Computed values

CH3CH2OH adsorbed on Ir(111) precovered with 1.9 (Cp) per nm², 1.61 nm² cell | rev-vdW-DF2 (remark: the layer has a lower arrangement that the search missed) | longest C–H bond in the adsorbed species: 1.11 Å | C–C bond length in the adsorbate: 1.51 Å | d_C–O of the adsorbed species: 1.45 Å | d_O–H of the adsorbed species: 0.99 Å